rev-vdW-DF2 predicts that CH₃* on Ru(0001) with C5H5 preadsorbed at 1.9 nm⁻² (surface cell area 1.59 nm²) has a shortest bond from adsorbate C to surface Ru of 2.29 Å and a C-H bond length within the adsorbate of 1.12 Å.